(10-11) Zn2Co3Nb2 surface (space group #166), 10.7 Å film by r²SCAN+rVV10 (remark: doubtful: it includes the strain energy of another functional's geometry) -> surface energy σ 2.62 J/m2
(110) TaRb2F2Br4 surface (space group #12), 17.8 Å film by vdW-DF2 (remark: doubtful: it includes the strain energy of another functional's geometry) -> surface energy σ 0.17 J/m2
(100) AuAsO3 surface (space group #12), 7.3 Å film by SevenNet-l3i5 (machine-learned potential) -> surface energy σ 0.49 J/m2
(100) NiPt5GeSi2 surface (space group #119), 5.8 Å film by PBEsol (remark: doubtful: the cell's symmetry or starting geometry may have kept it from a lower structure) -> surface energy σ 1.67 J/m2
(11-20) Al4CoRh2Ir surface (space group #166), 6.2 Å film by HSE06 (remark: doubtful: it includes the strain energy of another functional's geometry) -> surface energy σ 1.80 J/m2
TiW4 (space group I4/m), (110) surface, 10.0 Å film by r2SCAN -> surface energy σ 4.00 J/m2
Fr2ScInCl6 (space group Fm-3m), (110) surface, 7.7 Å film by PET-MAD-S 1.6 (machine-learned potential) -> surface energy σ 0.14 J/m2
GeO2 (space group C2/m), (100) surface, 13.7 Å film by LDA (remark: doubtful: it includes the strain energy of another functional's geometry) -> surface energy σ 1.06 J/m2
(110) BiTeS surface (space group #12), 8.2 Å film by optPBE-vdW -> surface energy σ 0.36 J/m2
(100) NiY2BaO5 surface (space group #71), 7.5 Å film by HISS (remark: not the ground state; doubtful: it includes the strain energy of another functional's geometry) -> surface energy σ 1.29 J/m2
In3Al2P3Sb2 (space group R3m), (11-20) surface, 6.3 Å film by PBEsol -> surface energy σ 0.60 J/m2
(11-20) Pd3Ge4 surface (space group #166), 5.9 Å film by MACE-MPA-0 (machine-learned potential) -> surface energy σ 0.78 J/m2